Ni2LaP2 in I4/mmm (+2% (001) biaxial strain) was studied in r2SCAN, where its out-of-plane strain normal to (001) equals -2.394 %.
Within PET-MAD-S 1.6 (machine-learned potential), SnPtLa in P-6m2 (-3.6% biaxial strain parallel to (11-20), zero out-of-plane strain) is found to have a frequency of the lowest Γ-point optical mode (negative values denote imaginary frequencies) of 61.53 cm⁻¹.